Simulation summary

gas-phase dissociative ionization e⁻ + Cr(CO)4(CNMe) → Cr(CO)3(CNMe) + CO⁺ + 2 e⁻, CNMe: methyl isocyanide by r2SCAN-D4//ωB97X-D3(BJ) => 0 K thermochemical limit for the reaction 15.70 eV